Computed values

Calculations on tetragonal Ag1 Au1 Sc1(110) surface (space group P4/mmm, No. 123) (7.4 Å film) with HSE12s yield an E_vac − E_F of 4.07 eV.
Calculations on a Sb_Te center (site 1 of 3) in a sheet of Pt4 S2 Se3 Te3 (1 in 6) with r²SCAN+D3(BJ)-ATM (remark: doubtful) yield an E_vac − E_F of 4.59 eV.
With PBEsol, we obtain for eta-Ti3N2(11-20) surface (4.5 Å film) an E_vac − E_F of 3.18 eV.
With BEEF-vdW, we obtain for tetragonal As4 Sc5 Se1(110) surface (space group I4/m, No. 87) (12.1 Å film) an E_vac − E_F of 4.03 eV.
With r²SCAN+SOC, we obtain for tetragonal Pb8 Te1(001) surface (space group I4/mmm, No. 139) (5.0 Å film) an E_vac − E_F of 3.78 eV.
With HSE06, we obtain for trigonal Cu2 Rh1(0001) surface (space group P-3m1, No. 164) (18.8 Å film) (remark: doubtful) an E_vac − E_F of 4.79 eV.
Calculations on tetragonal Cr1 Mo1 W1(100) surface (space group P4/nmm, No. 129) (9.1 Å film) with LDA yield an E_vac − E_F of 4.39 eV.
Calculations on a (100) film of Fe2Pt2Ni5 (about 12 Å thick (on the ordered crystal's own axes)) with HISS yield an E_vac − E_F of 4.52 eV.
With HSE06, we obtain for orthorhombic Ba1 Ir2 Sn2(010) surface (space group Fddd, No. 70) (8.6 Å film) an E_vac − E_F of 3.60 eV.
With AM05, we obtain for the (001) surface of V3Zn2N (space group P4132) (8.1 Å film) an E_vac − E_F of 3.39 eV.
Calculations on the (11-20) surface of ScCu4P2 (space group R-3m) (9.8 Å film) with r2SCAN yield an E_vac − E_F of 4.44 eV.
With r²SCAN+SOC, we obtain for rocksalt scandium arsenide(001) surface (13.5 Å film) an E_vac − E_F of 4.33 eV.
With r2SCAN, we obtain for hexagonal C2 In1 Nb4 P1(11-20) surface (space group P-6m2, No. 187) (6.4 Å film) an E_vac − E_F of 3.84 eV.
With rev-vdW-DF2, we obtain for the (101) surface of TaNb2Ge2 (space group P4/mbm) (9.4 Å film) an E_vac − E_F of 4.16 eV.
Calculations on monoclinic Cu1 Ga1 Pt4(100) surface (space group C2/m, No. 12) (16.5 Å film) with r²SCAN+SOC yield an E_vac − E_F of 5.56 eV.
Calculations on a (10-10)-oriented slab of Al1 La2 Pd6 (about 10 Å thick (on the ordered crystal's own axes)) with mBEEF yield an E_vac − E_F of 3.29 eV.
With PBEsol, we obtain for tetragonal Al1 Na1 Si1(100) surface (space group P4/nmm, No. 129) (6.2 Å film) an E_vac − E_F of 3.86 eV.
With r²SCAN+SOC, we obtain for monoclinic Al3 Ga2 Zn2(100) surface (space group C2/m, No. 12) (11.4 Å film) an E_vac − E_F of 4.29 eV.
Calculations on the (100) surface of BaZn2AsSb (space group P4/nmm) (4.8 Å film) with optB88-vdW yield an E_vac − E_F of 4.02 eV.
With HSE06, we obtain for a (11-20)-oriented slab of Ag1 Cu2 (about 8 Å thick ({211} on the underlying cubic axes), with Pt for the outermost Ag) (remark: doubtful) an E_vac − E_F of 4.64 eV.
Calculations on the (311) surface of Ni3Si (space group Pm-3m) (6.3 Å film) with PBEsol yield an E_vac − E_F of 4.84 eV.
Calculations on tetragonal Te4 Zr5(101) surface (space group I4/m, No. 87) (3.6 Å film) with r2SCAN yield an E_vac − E_F of 4.09 eV.
With r²SCAN+SOC, we obtain for orthorhombic Al2 Au1 Ti3(010) surface (space group Cmmm, No. 65) (17.6 Å film) an E_vac − E_F of 4.17 eV.
Calculations on hexagonal In1 Ni1 Y1(10-10) surface (space group P-62m, No. 189) (19.1 Å film) with HSE06 yield an E_vac − E_F of 3.21 eV.
With optB88-vdW, we obtain for rhombohedral K1 Te2 Zr1(11-20) surface (space group R3m, No. 160) (4.1 Å film) (remark: doubtful: the cell's symmetry or starting geometry may have kept it from a lower structure) an E_vac − E_F of 3.35 eV.
Calculations on orthorhombic Ag1 In1 Sr1 Zn2(010) surface (space group Imm2, No. 44) (8.7 Å film) with HSE06 yield an E_vac − E_F of 3.35 eV.
With r²SCAN+D4, we obtain for trigonal Al1 In2 N3(11-20) surface (space group P-3m1, No. 164) (4.7 Å film) an E_vac − E_F of 4.55 eV.
With r2SCAN, we obtain for monoclinic Ag1 Au1 Cu1 Sn1(001) surface (space group P21/m, No. 11) (10.4 Å film) an E_vac − E_F of 4.61 eV.
Calculations on orthorhombic Rh1 Ta5(010) surface (space group Cmmm, No. 65) (13.6 Å film) with PBEsol yield an E_vac − E_F of 4.81 eV.
Calculations on the (010) surface of NbRu2NiAl2 (space group Amm2) (4.2 Å film) with LDA yield an E_vac − E_F of 4.85 eV.
With r2SCAN, we obtain for a (110)-oriented slab of Cu4 Ni1 Pd1 (about 9 Å thick, with Au for the outermost Cu) an E_vac − E_F of 5.20 eV.
With PBEsol, we obtain for hexagonal Co3 Ta1(0001) surface (space group P63/mmc, No. 194) (6.2 Å film) an E_vac − E_F of 4.97 eV.